Compound, Case, Method, Remark, ¹⁷O C_Q [MHz]
amorphous InGaZnO4, "O atom (bonded to 1 In and 2 Ga at 1.86 to 2.33 Å), defect-free, quenched sample 8", r²SCAN with semicore states, such values missed their lab check; a learned potential made the glass, 6.24